Co2Fe4TeSe5 in Pm, element: Fe
functional: r²SCAN
site-to-site spread in ⁵⁷Fe isomer shift (δ_max − δ_min): 0.02 mm/s
⁵⁷Fe quadrupole splitting: 0.74 mm/s